Zr3TaC2 (C2/m) / OFR2 / formation energy from the elements: -0.69 eV atom⁻¹
Sr2PtAl (R3m) / r2SCAN+rVV10 (remark: doubtful: it includes the strain energy of another functional's geometry) / formation energy from the elements: -0.69 eV atom⁻¹
Pd8SeS (P-4), +1.6% uniaxial strain along [100] / BEEF-vdW / D(E) averaged from about 0.2 eV below to about 0.2 eV above EF: 0.513 states/eV per atom
ordered AlSe0.5S0.5, 2D form / GLLB-SC (remark: doubtful) / effective mass of electrons: 0.59 m0